Calculated properties

r2SCAN predicts that Pt at an interstitial site in bixbyite Dy2O3 has a Bader charge on Pt for defect charge state q = +4 of 1.28 e, a Bader charge on Pt for defect charge state q = +3 of 0.92 e, a Bader charge on Pt for defect charge state q = +2 of 0.62 e, a Bader charge on Pt for defect charge state q = 0 of -0.22 e and a Bader charge on Pt for defect charge state q = -2 of -1.22 e.
ωB97M-V//r2SCAN+rVV10 predicts that the reaction Sr* + 2 F* + 2 NH3(g) → Sr vacancy + Sr(NH2)2(g) + 2 HF(g) at a top Sr atom (originally bonded to 7 F) on (111) SrF2 surface (cell area 1.29 nm²) (remark: r2SCAN+rVV10 missed its lab check on which materials etch) has a total reaction energy per atom removed of 10.19 eV.
PBEsol predicts that the band of the symmetric N-H stretch of hydrogen-bonded NH2 bonded to Hf and Si (one mode per cell) at the reacting site after the step N-H* + HfCl4 → N-HfCl3* + HCl on β-Si3N4(0001) functionalized with NH2 at 6.0/nm² and NH at 6.0/nm² (simulation cell of 1.5 nm²) (remark: not checked against measurements; the product may have lower forms; rough, from few k-points) has an absolute IR intensity A per cell (E ∥ surface, both directions summed) of 190 km/mol.
LDA on PBEsol geometries gives a random distribution of Re on the Cu sublattice of Cu [#225] (2.9 for every 100 atomic sites of the perfect crystal) a N(E_F) of 0.35 states/(eV atom).
harmonic transition-state theory on optB88-vdW//rev-vdW-DF2 gives the reaction CoF* → Co* + F* on Co/Si-terminated CoSi2(110) (remark: the same calculation in rev-vdW-DF2 missed its lab check on barriers) a log10 k_fwd (s⁻¹) at 200 °C of 4.9, a log10 k_fwd (s⁻¹) at 300 °C of 6.1, a log10 k_fwd (s⁻¹) at 400 °C of 7.0 and a 300 °C reverse rate constant per site at unit coverages, log10(k/s⁻¹) of -12.8.
r2SCAN+rVV10 on r2SCAN geometries gives an extra Rh atom in amorphous Ta2O5 (charge -1, Fermi level at mid-gap, mean over cells' lowest sites) (remark: not checked against measurements; a learned potential made the glass) an E_sol (ref. bulk Rh) of 3.01 eV and a solution energy (atomic Rh reference) of -2.78 eV.
G0W0@ωB97X-D3(BJ)//ωB97X-D3(BJ) gives gaseous SeH(SH) (name: hydrido(sulfanyl)selenium) a negative of the energy of occupied level 1 relative to vacuum, counted from the highest, degenerate levels grouped of 9.6 eV, a negative of the energy of occupied level 2 relative to vacuum, counted from the highest, degenerate levels grouped of 10.0 eV, a negative of the energy of occupied level 3 relative to vacuum, counted from the highest, degenerate levels grouped of 12.2 eV, a negative of the energy of occupied level 4 relative to vacuum, counted from the highest, degenerate levels grouped of 13.8 eV and a negative of the energy of occupied level 5 relative to vacuum, counted from the highest, degenerate levels grouped of 15.0 eV.
r2SCAN predicts that a Cr-for-W substitution in W2N [#141] has a Bader charge on Cr of 0.95 e, a Cr magnetic moment of 2.32 Bohr magnetons, a V_rel of -1.3 Å³ and a shortest Cr-N interatomic distance of 2.02 angstrom.
r2SCAN gives an excess fluorine atom in a-Al60Ti40 (single supercell, lowest-energy position, d(Ti) = 2.05, 2.05, 2.11, 2.14 Å) (remark: a learned potential made the glass) a ν_min of the three F modes (host fixed) of 237 cm^-1, a F vibrational frequency (host atoms fixed, middle of three modes) of 340 cm^-1 and a fluorine vibrational wavenumber in the fixed host (highest of three modes) of 394 cm^-1.
r2SCAN-D4/SMD//B3LYP-D4 predicts that aqueous-phase Si–Sb bond cleavage of Si(OH)3–SbH2 by the OH⁻ anion (cluster model of Si doped with Sb) (with 3 extra explicit water molecules and 1 M etchant, via an associative route) (remark: this method missed its lab check; in ωB97M-V/SMD it lies below a neighboring minimum, so is no barrier from that side) has a Gibbs energy of the Si–Sb cleavage transition state (TS2) at 25 °C measured from the reactants at infinite separation of 1.8 kJ/mol.
HISS predicts that a near-interface oxygen interstitial in a-HfO2/ML-MoS2 (0.4 Å into the monolayer MoS2 from interface 1, bonded to 3 Hf at charge +1, bonded to 3 Hf at charge -2, Fermi level at the VBM of monolayer MoS2, against O2 molecules) (remark: one site in one model; the defect moves or rebonds away from this site; its depth differs with its charge; not checked against measurements) has a ΔH_f (q = +1) of -0.11 eV.
PBEsol on r2SCAN geometries gives an added Al atom in a-La2Hf2O7 (averaged over the lowest-energy site in each cell) (remark: not checked against measurements; a learned potential made the glass; charge or spin leaves the guest in some cells; a charge between them is left out, as it didn't stay on the guest) a (+3/+1) CTL above the VBM of 3.10 eV.